DFT results

Task: estimate the DFT-PBEsol result for the band of the antisymmetric Si-O stretch of O bonded to two Si (mixed with the rock of CH3 bonded to N; one mode per cell) at the reacting site after the step O-SiMe3* + SiH(NMe2)3 → O-SiH(NMe2)2* + SiMe3(NMe2) (earlier: SiMe3(NMe2) binds at O-H and loses NMe2 as HNMe2) on alpha-cristobalite SiO$_{2}$ (101) surface carrying 4.9 × 10¹⁴ single silanols/cm² (cell area 1.6 nm²) (remark: not checked against measurements; the product may have lower forms; rough, from few k-points).
Answer: infrared band strength per cell, summed over the two in-plane axes 140 km/mol